DFT results

IrLu₅LaTe₂ (#38) by GGA-PBEsol -> average volume per atom 25.1 Å^3/atom
NiC₄N₆ (#136), Ga substituting for Ni, 1 in 4 by MACE-MPA-0 (machine-learned potential) (remark: doubtful: it relaxed to a cell whose proportions differ from the given one's by over 8%) -> ΔE_sub -1.59 eV
Co₈Mn₃Si₅ (#221) by r²SCAN+rVV10 -> density of states within about 0.4 eV of the Fermi energy 0.228 states/eV per atom, spin polarisation near the Fermi level 88.48 %, maximum spin magnetic moment on a single atom 3.268 μ_B
Bi₂STeI₂ (#6), 2D form, 1 layer by rVV10 (remark: doubtful) -> IP 6.27 eV